Computed values

Compound & Space group & System & Theory & Remark & Cleavage energy [J/m^2] \\
\hline
BiSbSeTe$_{2}$ & C2/m & 2D form, 1 layer & PBE+D3(BJ) & - & 0.44 \\
B$_{4}$N$_{3}$P & R-3m & 2D form, 3 layers & r2SCAN+D3(BJ) & - & 0.32 \\
ordered Sn$_{0.5}$Ge$_{0.5}$S$_{0.5}$Se$_{0.5}$ & P2$_{1}$/m & 2D form, 1 layer & rev-vdW-DF2 & doubtful & 0.44 \\
GaS & R-3m & sheet, 1 layer & PBE+D3(BJ) & - & 0.29 \\